compound; case; theory; remark; result
Si vacancy close to the SiO2/strained Si0.75Ge0.25(110) interface (in-plane lattice constant of Si); at a depth of 2.6 Å in the Si0.75Ge0.25 from interface 2, with 2 Ge + 2 Si as nearest neighbors; HSE06; "one site in one model; includes a wider rearrangement of the stack; this method missed its lab check"; effective correlation energy U_eff at charge state -1 0.33 eV
O_i near the a-Al2O3/a-In3GaZn2O8 interface; 2.7 Å into the amorphous In3GaZn2O8 from interface 1, bonded to 1 In + 1 O + 1 Zn at charge +1, bonded to 2 Ga + 1 In at charge -2; TASK; "one site in one model; the defect moves or rebonds away from this site; not converged with the cell's size; its depth differs with its charge; the same calculation in HSE06 missed its lab check"; effective correlation energy U_eff at charge state 0 0.44 eV
near-interfacial V_O center in the Al2O3 (amorphous)/β-Ga2O3(-201) stack; at a depth of 1.1 Å in amorphous Al2O3 from interface 1, 3-fold coordinated by Al; HISS; "one site in one model; not converged with the cell's size; a lower structure may be missing; the same calculation in HSE06 missed its lab check"; effective correlation energy U_eff at charge state +1 -0.41 eV
interstitial H atom near the interface of In0.5Ga0.5P strained in-plane to GaAs(001); interface 1, 4.2 Å into the GaAs, charge-dependent bonding: 1 As + 1 Ga (q = +1), 1 Ga (q = -1); TASK; "one site in one model; the same calculation in HSE06 missed its lab check"; effective correlation energy U_eff at charge state 0 -0.82 eV
Si vacancy near the interface of nitridated SiO2 with the polar faces of 4H-SiC; 1.3 Å into the 4H-SiC from interface 2, the C face, (000-1), of 4H-SiC against nitrided SiO2, at a site bonded to 2 C + 2 N; TASK; "one site in one model; includes a wider rearrangement of the stack; the same calculation in HSE06 missed its lab check"; "effective correlation energy U_eff at charge state -1 0.85 eV; effective correlation energy U_eff at charge state -2 0.10 eV; effective correlation energy U_eff at charge state -3 1.11 eV"
a Ga vacancy near the interface of Al2SiO5 on GaN(0001); 1.5 Å into the GaN from interface 2, the N face, (000-1), of GaN against Al2SiO5, at a site bonded to 4 N; r2SCAN; "one site in one model; the defect moves or rebonds away from this site; the same calculation in HSE06 missed its lab check"; "effective correlation energy U_eff at charge state +1 0.21 eV; effective correlation energy U_eff at charge state 0 -0.48 eV"
V_Ge near the SiO2/Si0.25Ge0.75(001) interface (Si0.25Ge0.75 strain-relaxed); at a depth of 6.1 Å in the Si0.25Ge0.75 from interface 2, with 3 Ge + 1 Si as nearest neighbors; HSE06; "one site in one model; a nearby site is lower; a lower state of another sort isn't counted; this method missed its lab check"; "effective correlation energy U_eff at charge state -1 0.43 eV; effective correlation energy U_eff at charge state -2 0.19 eV; effective correlation energy U_eff at charge state -3 0.30 eV"
V_O near the a-La2O3/a-SiO2 interface; at a depth of 2.4 Å in amorphous La2O3 from interface 1, 3-fold coordinated by La; TASK; "one site in one model; not converged with the cell's size; a broken-symmetry spin state; the same calculation in HSE06 missed its lab check"; effective correlation energy U_eff at charge state -1 0.39 eV